Computed values

We ran r²SCAN with half a core hole on an O atom (neighbours Ga at 1.81 Å (which has 4 O), Zn at 1.94 Å (5 O), Zn at 1.99 Å (3 O); 2.85 Å from the defect) at an O vacancy (charge 0; the missing O was bonded to 1 In, 1 Ga and 1 Zn; nearest metals In at 1.7 Å, Zn at 2.0 Å, Ga at 2.1 Å, Zn at 2.8 Å and Ga at 3.1 Å) in a-InGaZnO4 (cooling rate 3 K/ps) (convolved with a 1 eV broadening function, energies calibrated on the observed peak of ZnO) (remark: not checked against measurements; a learned potential made the glass; it may ionize in a larger cell) and found that its O K-edge XAS peak cross-section (1st of 3 peaks) is 1.19 Mb, its absolute height of the 2nd of 3 peaks in the oxygen K-edge absorption spectrum is 0.81 Mb and its oxygen K-edge X-ray absorption cross section at peak 3 of 3 is 0.57 Mb. When an O atom (neighbours Zn at 1.93 Å (which has 4 O), Zn at 1.99 Å (4 O), Zn at 2.00 Å (4 O), Zn at 2.05 Å (4 O)) in non-crystalline In–Ga–Zn oxide with [In]:[Ga]:[Zn] = 1:1:4 (quenched, defect-free, sample ID 6, 1 eV broadening applied, energy calibrant: measured ZnO peak) is calculated with r²SCAN with a full core hole (remark: not checked against measurements; a learned potential made the glass), the O K-edge XAS peak cross-section (1st of 2 peaks) is 1.28 Mb and the absolute height of the 2nd of 2 peaks in the oxygen K-edge absorption spectrum is 0.41 Mb. When the mean spectrum of 8 random O atoms in non-crystalline Ga2O3 (quenched, defect-free, sample ID 5, 1 eV broadening applied, energy calibrant: measured ZnO peak) is calculated with LAK with a full core hole on r²SCAN geometries (remark: not checked against measurements; a learned potential made the glass), the O K-edge XAS cross section at the maximum of the sole peak is 0.96 Mb. When an O atom (neighbours Zn at 1.94 Å (which has 4 O), Zn at 2.01 Å (4 O), Zn at 2.06 Å (4 O), In at 2.17 Å (6 O)) in amorphous In-Ga-Zn oxide (In:Ga:Zn = 1:3:2) (defect-free, quenched sample 8, 1 eV broadening, energy scale calibrated to ZnO's measured peak) is calculated with r²SCAN with a full core hole (remark: not checked against measurements; a learned potential made the glass), the O K-edge XAS peak cross-section (1st of 2 peaks) is 1.13 Mb and the absolute height of the 2nd of 2 peaks in the oxygen K-edge absorption spectrum is 0.91 Mb. We ran LAK with a full core hole on r²SCAN geometries on an O atom (neighbours Ga at 1.84 Å (which has 4 O), Ga at 1.85 Å (5 O), Ga at 1.95 Å (5 O)) in amorphous In-Ga oxide (In:Ga = 1:5) (defect-free, quenched sample 2, 1 eV broadening, energy scale calibrated to ZnO's measured peak) (remark: not checked against measurements; a learned potential made the glass) and found that its O K-edge XAS peak cross-section (1st of 3 peaks) is 1.30 Mb, its absolute height of the 2nd of 3 peaks in the oxygen K-edge absorption spectrum is 0.86 Mb and its oxygen K-edge X-ray absorption cross section at peak 3 of 3 is 0.47 Mb. We ran r²SCAN with half a core hole on an O atom (neighbours Ga at 1.85 Å (which has 4 O), Ga at 1.88 Å (4 O), Ga at 1.93 Å (4 O); 2.43 Å from the defect) at an O vacancy (charge +2; the missing O was bonded to 3 Ga; nearest metals Ga at 2.0 Å, Ga at 2.1 Å, Ga at 2.7 Å, Ga at 2.7 Å and Zn at 3.2 Å) in amorphous Ga-Zn-O with Ga:Zn = 5:1 (convolved with a 1 eV broadening function, energies calibrated on the observed peak of ZnO) (remark: not checked against measurements; a learned potential made the glass) and found that its O K-edge XAS peak cross-section (1st of 2 peaks) is 1.09 Mb and its absolute height of the 2nd of 2 peaks in the oxygen K-edge absorption spectrum is 1.17 Mb. We ran r²SCAN with half a core hole on the mean spectrum of 8 random O atoms in amorphous In-Ga oxide (In:Ga = 3:1) (defect-free, quenched sample 5, 1 eV broadening, energy scale calibrated to ZnO's measured peak) (remark: not checked against measurements; a learned potential made the glass) and found that its O K-edge XAS peak cross-section (1st of 2 peaks) is 1.04 Mb and its absolute height of the 2nd of 2 peaks in the oxygen K-edge absorption spectrum is 0.85 Mb. When an O atom (neighbours Zn at 1.85 Å (which has 3 O), Zn at 1.93 Å (4 O), In at 2.07 Å (5 O); 3.37 Å from the defect) at an O vacancy (charge +2; the missing O was bonded to 1 Ga and 3 Zn; nearest metals Zn at 2.3 Å, Zn at 2.4 Å, Zn at 2.6 Å, Ga at 3.0 Å and Zn at 3.4 Å) in non-crystalline In–Ga–Zn oxide with [In]:[Ga]:[Zn] = 2:1:3 (convolved with a 1 eV broadening function, energies calibrated on the observed peak of ZnO) is calculated with LAK with a full core hole on r²SCAN geometries (remark: not checked against measurements; a learned potential made the glass), the O K-edge XAS peak cross-section (1st of 4 peaks) is 0.89 Mb, the absolute height of the 2nd of 4 peaks in the oxygen K-edge absorption spectrum is 0.91 Mb, the oxygen K-edge X-ray absorption cross section at peak 3 of 4 is 0.72 Mb and the σ_peak (O K-edge, peak 4 of 4) is 0.51 Mb. When an O atom (neighbours Zn at 1.93 Å (which has 3 O), Zn at 1.97 Å (4 O), Zn at 2.01 Å (4 O), Zn at 2.02 Å (4 O); 2.79 Å from the defect) at an O vacancy (charge 0; the missing O was bonded to 5 Zn; nearest metals Zn at 1.9 Å, Zn at 2.0 Å, Zn at 2.1 Å, Zn at 2.4 Å and Zn at 2.6 Å) in amorphous Ga-Zn-O with Ga:Zn = 1:5 (convolved with a 1 eV broadening function, energies calibrated on the observed peak of ZnO) is calculated with r²SCAN with a full core hole (remark: not checked against measurements; a learned potential made the glass), the O K-edge XAS peak cross-section (1st of 3 peaks) is 1.05 Mb, the absolute height of the 2nd of 3 peaks in the oxygen K-edge absorption spectrum is 0.97 Mb and the oxygen K-edge X-ray absorption cross section at peak 3 of 3 is 0.48 Mb. When an O atom (neighbours Ga at 1.81 Å (which has 4 O), In at 2.08 Å (5 O), In at 2.26 Å (5 O); 2.54 Å from the defect) at an O vacancy (charge 0; the missing O was bonded to 2 In and 1 Ga; nearest metals Ga at 1.5 Å, In at 1.8 Å, In at 2.3 Å, Ga at 3.4 Å and Ga at 3.4 Å) in amorphous In-Ga-O with In:Ga = 1:2 (convolved with a 1 eV broadening function, energies calibrated on the observed peak of ZnO) is calculated with LAK with a full core hole on r²SCAN geometries (remark: not checked against measurements; a learned potential made the glass), the O K-edge XAS peak cross-section (1st of 3 peaks) is 1.00 Mb, the absolute height of the 2nd of 3 peaks in the oxygen K-edge absorption spectrum is 0.69 Mb and the oxygen K-edge X-ray absorption cross section at peak 3 of 3 is 0.52 Mb. We ran LAK with a full core hole on r²SCAN geometries on an O atom (neighbours In at 2.08 Å (which has 6 O), In at 2.11 Å (6 O), In at 2.14 Å (5 O), In at 2.32 Å (6 O)) in amorphous In-Ga-O with In:Ga = 2:1 (quenched, defect-free, sample ID 2, 1 eV broadening applied, energy calibrant: measured ZnO peak) (remark: not checked against measurements; a learned potential made the glass) and found that its O K-edge XAS peak cross-section (1st of 3 peaks) is 0.99 Mb, its absolute height of the 2nd of 3 peaks in the oxygen K-edge absorption spectrum is 0.74 Mb and its oxygen K-edge X-ray absorption cross section at peak 3 of 3 is 0.82 Mb. We ran r²SCAN with a full core hole on an O atom (of a hydroxyl; neighbours Ga at 1.88 Å (which has 4 O), In at 2.15 Å (6 O); H at 0.988 Å; 0.99 Å from the defect) at interstitial H (charge +1; as a hydroxyl; nearest metals Ga at 2.4 Å, In at 2.5 Å, Ga at 2.5 Å, Ga at 2.8 Å and Ga at 3.0 Å) in amorphous In-Ga-Zn oxide (In:Ga:Zn = 2:3:1) (1 eV broadening, energy scale calibrated to ZnO's measured peak) (remark: not checked against measurements; a learned potential made the glass; includes a lasting rearrangement of the glass) and found that its O K-edge XAS peak cross-section (1st of 2 peaks) is 0.90 Mb and its absolute height of the 2nd of 2 peaks in the oxygen K-edge absorption spectrum is 1.29 Mb.